DFT results

Within HSE06, SrLaCeN3 (P3m1, #156) is found to have a calculated least direct gap of 2.04 eV. Within r2SCAN, MgZrTi2N4 (P4/mmm, #123) is found to have a volume of 10.3 Å³ per atom. MgSiAs2 (P-42c, #112) was studied in r2SCAN, where its volume equals 23.4 Å³ per atom. Within r²SCAN+rVV10, ZrSe2S (P2_1/m, #11) is found to have a shear modulus of 23 GPa and a Young's modulus of 59 GPa.